compound  symmetry  functional  formation energy [eV per atom]  measured
NaSc7N7  P4/mmm, tetragonal  DFT (PBEsol)  -1.84  -
La4CuAl3O12  C2/c  DFT (r2SCAN)  -3.26  -
YB3O6  P-1, triclinic  r2SCAN+rVV10  -2.96  -
Zr3As3Te  I-43m, cubic  DFT (r2SCAN)  -1.16  -
Ca2CoAlCr2O8  P2_1/c, monoclinic  DFT (r2SCAN)  -2.65  -
Ca3SiO  Pnma, orthorhombic  r2SCAN+rVV10  -1.68  -
NaBaLaSiO5  Ima2  DFT (r2SCAN)  -3.12  -
Tc6CoIr3  P21/m  DFT (r2SCAN)  -0.21  -
Cd2SiO4  Pnma, orthorhombic  DFT (r2SCAN)  -2.07  -
PaPo2  P-3m1, trigonal  r2SCAN+D4  -0.69  -
In12Ga4BiP15  P-4m2, tetragonal  DFT (r2SCAN)  -0.37  -
tetragonal WSi2  I4/mmm, tetragonal  MS2  -0.21  formation enthalpy = -92 kJ/mol (MoSi2-type, C11b, 298 K)